We ran HSE06 on V_O + H near the interface of a-La2O3 on a-SiO2 (at a depth of 6.1 Å in amorphous La2O3 from interface 1) (remark: one site in one model; the passivant doesn't stay bonded at the defect; includes a wider rearrangement of the stack; its depth differs with its charge; this method missed its lab check) and found that its transition level above valence band of amorphous La2O3 (+3/+1) is 2.93 eV.
We ran HSE06 on an O vacancy with added 2 H near the interface of amorphous La2O3 on amorphous HfO2 (0.5 Å into the amorphous HfO2 from interface 1) (remark: one site in one model; includes a wider rearrangement of the stack; this method missed its lab check) and found that its transition level above valence band of amorphous La2O3 (+2/0) is 3.09 eV.